First-principles data

formula  symmetry  case  functional  remark  result  lab value
BiSb3Se3Te3  -  neutral Se-on-Sb antisite (next to 3 Se) in a sheet, 20-atom cell  PBEsol+D3(BJ)  doubtful  work function φ 5.34 eV  -
TiVMnCo  No. 99  -  DFT (PBE)  -  magnetization M 0.22 Bohr magnetons per atom  -
MgLiSn  F-43m  -  DFT (PBEsol)  -  volume per atom 21.3 Å³ per atom  -
6H-ZnS  P63mc  (10-10) surface, 10.9 Å film  DFT (r2SCAN)  -  surface energy per unit area 0.90 J m⁻²  -
BeCo  No. 221  (110) surface, 11.0 Å film  DFT (PBEsol)  -  calculated band gap 0.00 eV  -
rock-salt zirconium nitride  -  (110) surface, 8.0 Å film  AM05  doubtful: it includes the strain energy of another functional's geometry  surface energy per unit area 2.98 J m⁻²  -
Mg2Sn2SiGeO10  No. 8  -  SevenNet-0 (machine-learned potential)  -  volume per atom 11.9 Å³ per atom  -
MgZn3O4  Pm-3m  N substituting for O (next to 2 Mg and 4 Zn), 1 in 16  DFT (r2SCAN)  -  lattice constant a 4.260 Å; doped-site bond distance d_avg, averaged over the 6 nearest neighbours 2.095 Å; relative change in volume per atom 0.057 %  -
InAlN2  No. 156  Mg atom occupying an Al lattice site (MgAl), 1 in 9  DFT (r2SCAN)  -  lattice constant a 3.319 Å; lattice parameter c 5.476 Å; doped-site bond distance d_avg, averaged over the 4 nearest neighbours 2.121 Å; relative change in volume per atom 0.982 %  -
Ti4CN3  P-3m1  -  DFT (PBEsol)  -  DOS within ~0.4 eV of EF 0.284 states/eV per atom  -
Ti3Sn  Pm-3m  -  DFT (r2SCAN)  -  DOS within ~0.4 eV of EF 1.340 states/eV per atom  -
In3GaAs2Sb2  R3m  neutral Ga vacancy, 32-atom cell, from the pure elements  DFT (PBE)  -  energy of formation 2.23 eV  -
ilmenite-type magnesium metagermanate  No. 148  (0001) surface, 18.6 Å film  HSE06@PBE  -  VBM depth below vacuum 7.15 eV  -
CdHgZnS3  P3m1  -  DFT (LDA)  doubtful: it includes the strain energy of another functional's geometry  formation enthalpy -0.57 eV per atom  -
InGaAl2Sb4  No. 1  Cd atom occupying an In lattice site (CdIn), 1 in 4  MACE-MPA-0 (machine-learned potential)  -  substitution energy E_sub 0.19 eV  -
BiSbSeTe2  No. 2  neutral vacancy on the Sb sublattice (VSb), 30-atom cell, from the pure elements  MACE-MPA-0+D3(BJ) (machine-learned potential)  -  energy of formation 1.36 eV  -
LaScTa2O8  No. 8  -  DFT (PBEsol)  -  volume per atom 13.3 Å³ per atom  -
Si3C  No. 12  -  revPBE  -  DOS within ~0.4 eV of EF 0.124 states/eV per atom  -
SiPCl  No. 1  Te atom occupying a Cl lattice site (TeCl), 1 in 10  revPBE+D3(BJ)  doubtful: it includes the strain energy of another functional's geometry  substitution energy E_sub 1.53 eV  -
Sc2InGaO6  No. 146  -  TPSS  -  volume per atom 11.6 Å³ per atom  -
tetragonal scheelite bismuth vanadate  -  -  WC  doubtful: it includes the strain energy of another functional's geometry  formation enthalpy -1.99 eV per atom  -
rhombohedral lanthanum oxyfluoride  No. 166  (0001) surface, 20.1 Å film  r2SCAN+rVV10  -  VBM depth below vacuum 5.83 eV  -
rock-salt lead sulfide  -  -  MACE-MPA-0 (machine-learned potential)  -  bulk elastic modulus 50 GPa  bulk modulus 52.9 GPa
RuRh2CoAl4  No. 99  (110) surface, 6.2 Å film  DFT (PBEsol)  -  work function φ 4.85 eV  -
CdZnO2  No. 31  -  hybrid DFT (HSE06)  -  calculated max. energy gap near EF 1.620 eV; calculated occupied-unoccupied gap 1.620 eV  -
InGa2AsSb2  P3m1  (11-20) surface, 6.6 Å film  DFT (PBE)  -  VBM depth below vacuum 4.78 eV  -
khatyrkite (Al2Cu)  -  (101) surface, 7.6 Å film  PET-OMat-S (machine-learned potential)  -  surface energy per unit area 1.06 J m⁻²  -
rock-salt lithium chloride  -  -  DFT (PBE)  -  calculated max. energy gap near EF 6.519 eV; calculated occupied-unoccupied gap 6.519 eV  band gap 9.4 eV (NaCl structure)
TaNb3O8  No. 65  neutral vacancy on the Nb sublattice (VNb) (site 2 of 2), 24-atom cell  DFT (PBE)  -  DOS within ~0.4 eV of EF 0.196 states/eV per atom  -
Ge2PbC3  No. 156  neutral vacancy on the Ge sublattice (VGe) (site 1 of 2), 24-atom cell, from the pure elements  DFT (r2SCAN)  -  energy of formation 0.47 eV  -
MnSb (manganese antimonide)  No. 194  (11-20) surface, 8.0 Å film  DFT (PBEsol)  -  surface energy per unit area 1.16 J m⁻²  -
Mg5AlZn2  No. 38  -  DFT (PBEsol)  -  DOS within ~0.4 eV of EF 0.366 states/eV per atom  -